Sc-doped polar orthorhombic ZrO2 (Pca2₁) with Sc on 6.25% of cation sites and charge-compensating vacancies on 1.56% of O sites, (001) film at +1% biaxial strain, one quasi-random Zr30Sc2O63 cell by r2SCAN+rVV10 => crystal density 5.790 g/cm^3, effective polar phonon frequency ω_eff 295 1/cm
tetragonal (P42/nmc) ZrO2 with Ti on 6.25% of the cation sites, clamped to the polar phase's (111) plane at 0% biaxial strain, in its own lowest orientation, one quasi-random Zr30Ti2O64 cell by r2SCAN+rVV10 => crystal density 5.950 g/cm^3, effective polar phonon frequency ω_eff 208 1/cm
solid Ti(C4H9O)(C6H6NO)2(OiPr) (C4H9O has SMILES CC(C)C[O-], C6H6NO has SMILES [O-]Cc1ccccn1), molecular crystal, space group P21/c, 4 formula units per primitive cell by rev-vdW-DF2 => ρ_calc 1.316 g/cm^3, unit-cell length along the unique axis 12.376 angstrom
polar orthorhombic (Pca21) Hf0.75Zr0.25O2 with Ba on 3.12% of the cation sites and compensating vacancies on 1.56% of the O sites, stress-free, one quasi-random Hf23Zr8BaO63 cell by r2SCAN+rVV10 => crystal density 9.231 g/cm^3, effective polar phonon frequency ω_eff 304 1/cm
HfO2:Sn (6.25 cat%) in the monoclinic P21/c phase, clamped to the polar phase's (001) plane at +2% biaxial strain, in its own lowest orientation, one quasi-random Hf30Sn2O64 cell by r2SCAN+rVV10 => crystal density 9.967 g/cm^3, effective polar phonon frequency ω_eff 342 1/cm
P21/c Hf0.5Zr0.5O2 co-doped with 6.25% La and 3.12% Ce on the cation sublattice, charge-compensated by vacancies on 1.56% of O sites, stress-free, one quasi-random Zr15Hf14La2CeO63 cell by r2SCAN+rVV10 => crystal density 7.771 g/cm^3, effective polar phonon frequency ω_eff 326 1/cm
solid Ga(CH2SiMe3)3 (CH2SiMe3 has SMILES C[Si](C)(C)[CH2-]), molecular crystal, space group P-1, 2 formula units per primitive cell, hypothetical packing copied from the In analogue by rev-vdW-DF2 => ρ_calc 1.206 g/cm^3
t-phase HfO2 (P42/nmc) with 6.25% B (cation-site basis) and 1.56% compensating O vacancies (O-site basis), stress-free, one quasi-random Hf30B2O63 cell by r2SCAN+rVV10 (remark: the tetragonal cell is distorted, and is tetragonal only on average) => crystal density 10.052 g/cm^3, effective polar phonon frequency ω_eff 258 1/cm
t-phase ZrO2 (P42/nmc) with 3.12% Ba (cation-site basis) and 1.56% compensating O vacancies (O-site basis), clamped to the polar phase's (001) plane at 0% biaxial strain, in its own lowest orientation, one quasi-random Zr31BaO63 cell by r2SCAN+rVV10 => crystal density 6.027 g/cm^3, effective polar phonon frequency ω_eff 193 1/cm
Gd-doped wurtzite AlN with Gd on 33.3% of cation sites, (0001) film at 0% biaxial strain, one quasi-random Al32Gd16N48 cell by r2SCAN+rVV10 => crystal density 5.510 g/cm^3, effective polar-mode frequency perpendicular to the c-axis 525 1/cm, effective polar optical phonon frequency parallel to the c axis 442 1/cm
monoclinic Hf0.5Zr0.5O2 (P21/c) with uncompensated O vacancies on 1.56% of O sites, clamped to the polar phase's (001) plane at +2% biaxial strain, in its own lowest orientation, one quasi-random Hf16Zr16O63 cell by r2SCAN+rVV10 => crystal density 7.931 g/cm^3, effective polar phonon frequency ω_eff 352 1/cm
(Ca, Ta)-codoped w-AlN with Ca on 33.3% and Ta on 16.7% of cation sites, stress-free, one quasi-random Al24Ca16Ta8N48 cell by r2SCAN+rVV10 => crystal density 4.556 g/cm^3, effective polar-mode frequency perpendicular to the c-axis 470 1/cm, effective polar optical phonon frequency parallel to the c axis 450 1/cm